Calculated properties

o-HfO2 in Pca2_1, No. 29, nitrogen-on-oxygen substitution complexed with a strontium-on-hafnium substitution (N_O–Sr_Hf), charge 0, spin 1/2, on the O site with 3 Hf at a mean 2.10 Å, about C1 symmetry, nucleus: Hf with 7 O at 1.99 to 2.66 Å and 1 N at 2.17 Å, 2.17 Å from the atom with the most spin; HSE06 (remark: the electron may be partly the host's own; the isotropic part lacks core polarization); smallest-magnitude principal value of the ¹⁷⁷Hf hyperfine tensor -13.9 MHz; intermediate-magnitude principal value of the ¹⁷⁷Hf hyperfine tensor -16.1 MHz; hafnium-177 hyperfine interaction tensor eigenvalue farthest from zero -17.4 MHz